Formula	Symmetry	Method	Energy of mixing ΔE_mix (reference states: Pb3CdTe4 and Sn3CdTe4, both in space group Cmmm) [meV/atom]
CdPb2SnTe4	P2/m, No. 10	r2SCAN	-1.535